Calculated properties

Q: What does DD-r2SCANH give for cadmium germanium phosphide chalcopyrite?
A: The calculated Eg is 1.63 eV.
Experiment gives it a band gap of 1.8 eV (chalcopyrite, 298 K).

Task: estimate the PBEsol result for Nb3Co8Pt (P3m1) (at 6 GPa).
Answer: calculated Eg 0.00 eV

Q: What does PBEsol give for CoNi2Ag3Sn6 (Pm) (cell parameters taken from CoNi2Ag3Al6)?
A: The calculated Eg is 0.00 eV.

Task: estimate the rev-vdW-DF2 result for TaPd6Bi (P4/mmm).
Answer: calculated Eg 0.00 eV